## TiCr2 (Fd-3m)
DFT (PBEsol) results
remark: without LO-TO splitting
highest Γ-point phonon frequency: 424 cm^-1

## Mo2SSeTe2 (Pm)
optB88-vdW results
remark: without LO-TO splitting
highest Γ-point phonon frequency: 392 cm^-1